Simulation summary

| Compound | Case | Theory | Remark | Average Ba bond length [Å] | Shortest Ba bond length [Å] | Effective CN of Ba atoms | Maximum Ba displacement from the ideal position [Å] | Average Sr bond length [Å] | Shortest Sr bond length [Å] |
|---|---|---|---|---|---|---|---|---|---|
| perovskite-type SrTiO<sub>3</sub> in which barium replaces 3 of the strontium atoms in 4 formula units | lowest arrangement found, (001) film at +3% biaxial strain, space group Pmm2 | r2SCAN+rVV10 | not checked against measurements; for one orientation of the dopants | 2.846 | 2.753 | 11.7 | 0.15 | 2.789 | 2.623 |